## FrCe2CuSe4 (space group Cmcm)
r2SCAN+rVV10 results
band centre from the valence band top (filled shells, Se 4p): -2.96 eV

## FrCmTe4 (space group P4/nbm)
r2SCAN+rVV10 results
band centre from the valence band top (filled shells, Te 5p): -2.76 eV